When monoclinic CrNb6 in C2/m (uniaxially strained by +1% along [100], zero transverse strain) is calculated with SevenNet-l3i5 (machine-learned potential), the softest optical mode frequency at q = 0 (negative if unstable) is 83.92 cm^-1.
We ran PET-OMAD-S (machine-learned potential) on monoclinic Ge2S2SnTe2 in Cm and found that its formation energy from the elements is -0.2 eV per atom.
When tetragonal In2SiZr in I4/mmm is calculated with PET-OMat-S (machine-learned potential), the c44 is 15.24 GPa, the ν (Hill average) is 0.391, the aggregate compressional wave velocity VP is 3.793 km s⁻¹, the aggregate shear-wave velocity VS is 1.604 km s⁻¹ and the elastic-constant Debye temperature TD is 196.5 K.
We ran HSE06 on trigonal CuHgSe2 in P3m1 and found that its density of electronic states g(E) within roughly 0.2 eV on either side of the Fermi level is 0.473 states/eV per atom.
We ran r2SCAN on orthorhombic Bi2La in Pnma and found that its density of electronic states g(E) within roughly 0.4 eV on either side of the Fermi level is 0.483 states/eV per atom.
We ran HSE06 on HfSiO4 in I41/amd (+3% biaxial strain in the (001) plane) and found that its calculated energy gap is 6.9 eV. When unstrained HfSiO4 (amorphous) is measured, the band gap is 6.0 eV.
We ran PBEsol on PtCo4Pd in P2/m (remark: without LO-TO splitting) and found that its top zone-centre optical mode is 302 cm^-1.
When trigonal C4GeMoW2 in P3m1 (+0.5% biaxial strain parallel to (11-20)) is calculated with PET-OMat-S (machine-learned potential), the softest optical mode frequency at q = 0 (negative if unstable) is 46.35 cm^-1.
We ran HSE06 on tetragonal Si2Ti2W in P4/mbm and found that its formation energy from the elements is -0.7 eV per atom.
We ran MACE-MPA-0 (machine-learned potential) on orthorhombic Al2RhRu2Ti in Cmmm (uniaxially strained by +2.4% along [010], zero transverse strain) (remark: without LO-TO splitting) and found that its top zone-centre optical mode is 300 cm^-1.
When AlInGa2N2As2 in Pm is calculated with r2SCAN, the unit-cell parameter a is 5.912 Å, the b is 3.666 Å, the c is 6.381 Å, the calculated density is 5.513 g/cm3, the nearest-neighbor distance averaged over all atoms is 2.109 Å and the β (conventional cell) is 91.22 °.
We ran r2SCAN on Mg5Se2Te3 in I-4m2 (-0.8% uniaxial strain along [001]) and found that its average strain perpendicular to the loading direction is 0.318 %.
When trigonal CdPb2Se3 in P-3m1 (with the lattice vectors of MgPb2Se3) is calculated with HSE06, the calculated energy gap is 0.8 eV.
When tetragonal S5Sn4 in I4/m is calculated with LDA, the B0 is 55 GPa.
When tetragonal As4HgSn2Zn in I-4 is calculated with PBEsol, the formation energy from the elements is -0.1 eV per atom.
When orthorhombic CrFe6Mo2Si3 in Immm is calculated with MACE-MPA-0 (machine-learned potential), the B0 is 255 GPa.
We ran r2SCAN on rhombohedral FeLa2MnO6 in R-3 (remark: without LO-TO splitting) and found that its top zone-centre optical mode is 572 cm^-1.
When monoclinic Mg2MoO8Sc2W in C2/m is calculated with r2SCAN+D3(BJ)-ATM (remark: not the ground state), the calculated Eg (direct) is 0.878 eV.
We ran r2SCAN+SOC on hexagonal CaH6LuNa in P-6 (-1% biaxial strain parallel to (0001)) and found that its volume per atom is 11 Å³/atom.
We ran OFR2 on trigonal N6Nb3Ta2Ti in P3m1 and found that its calculated energy gap is 0.0 eV.
We ran PBEsol on tetragonal Nb4Ta3 in I4/mmm (-0.75% biaxial strain parallel to (110)) and found that its softest optical mode frequency at q = 0 (negative if unstable) is 38.80 cm^-1.
When trigonal AlGaInN3 in P3m1 (-1% axial strain in the [0001] direction) is calculated with r2SCAN, the average strain perpendicular to the loading direction is 0.216 %.
We ran HSE06 on rhombohedral ThNF (thorium nitride fluoride) in R-3m (+2.25% biaxial strain parallel to (0001)) and found that its volume per atom is 16 Å³/atom.
When Ca4TaNbN6 in C2 is calculated with PET-OMat-S (machine-learned potential), the softest optical mode frequency at q = 0 (negative if unstable) is 54.87 cm^-1.